First-principles data

[PET-OMat-S (machine-learned potential)] In4PAs2Sb [No. 121]: heat of formation = -0.2 eV atom⁻¹
[LMBJ] PdCa2Se [No. 166]: electron band mass = 0.14 m_e